Task: estimate the DFT-r2SCAN result for Y₁₀Ga₃As₃ in P-62m.
Answer: electrons outside the atoms per formula unit 0.61

Task: estimate the DFT-r2SCAN result for the 193Ir nuclear gamma resonance (NGR) spectrum of Ti₂Mn₂RhIrGe₂ in P-4m2.
Answer: quadrupole splitting (Ir) -0.07 mm/s, field gradient Vzz (Ir) -0.47 ×10²¹ V/m² and field gradient's asymmetry (Ir) 0.00

Task: estimate the r²SCAN+SOC result for CsK₂CoO₂ in I4/mmm.
Answer: magnetic anisotropy constant -0.91 MJ/m³ and magnetic anisotropy energy -0.77 meV per magnetic atom

Q: What does DFT-r2SCAN give for Sr₂ZrIrO₆ in Fm-3m?
A: The sizes of spin moments (with spin-orbit coupling, Ir) is 0.24 μB and the net spin moment (with spin-orbit coupling) is 0.52 μB per formula unit.

Q: What does DFT-r2SCAN give for Pt₆CuSn in Fm-3m?
A: The field gradient Vzz (Pt) is 8.99 ×10²¹ V/m² and the field gradient's asymmetry (Pt) is 0.87.

Q: What does GW (G0W0 from HSE06) give for TiFeCoGa in F-43m?
A: The calculated least direct gap is 0.62 eV, the quasiparticle weight at valence top is 0.75 and the quasiparticle weight at conduction bottom is 0.69.

Q: What does r²SCAN+SOC give for CaLa₂Te₄ in I-42d?
A: The undoped Seebeck coefficient with scattering by density of states (600 K) is 33 μV/K.

Task: estimate the r²SCAN+SOC result for Mn₂CoZnN in P4/mmm.
Answer: magnetic anisotropy constant -0.070 MJ/m³ and magnetic anisotropy energy -0.0085 meV per magnetic atom

Q: What does DFT-r2SCAN give for Zr₃CN₂ in Immm?
A: The rms displacement at 298 K (Zr, a) is 0.052 Å, the rms displacement at 298 K (Zr, b) is 0.052 Å, the rms displacement at 298 K (Zr, c) is 0.052 Å, the rms displacement at 298 K (C, a) is 0.059 Å, the rms displacement at 298 K (C, b) is 0.059 Å and the rms displacement at 298 K (C, c) is 0.060 Å.

Q: What does r²SCAN+rVV10 give for RbAuH in Cmmm?
A: The quadrupole coupling size (Au) is 1220 MHz and the highest NQR line (Au) is 611 MHz.

Task: estimate the r²SCAN with HSE06 band edges result for the F_O defect in cuprite copper(I) oxide (in the growth that favours it most).
Answer: formation energy with Fermi level in mid gap 1.59 eV

Task: estimate the DFT-r2SCAN result for MgRh₁₄Ir in P4/mmm.
Answer: field gradient Vzz (Ir) 2.04 ×10²¹ V/m² and field gradient's asymmetry (Ir) 0.00

Task: estimate the r²SCAN+rVV10 result for HgSn₄Se₈ in R-3m.
Answer: field gradient Vzz (Hg) -4.37 ×10²¹ V/m², field gradient's asymmetry (Hg) 0.00, quadrupole coupling size (Hg) 40.9 MHz and highest NQR line (Hg) 20.4 MHz

Task: estimate the DFT-HSE06 result for Ba2YbSbO6 in Fm-3m.
Answer: calculated band gap 4.74 eV

Q: What does DFT-r2SCAN give for Bi₂HgNpO₈ in Cmmm?
A: The quadrupole coupling size (Hg) is 433 MHz and the highest NQR line (Hg) is 222 MHz.

Task: estimate the DFT-r2SCAN result for CrAl₄ in I4/m.
Answer: universal anisotropy index 0.76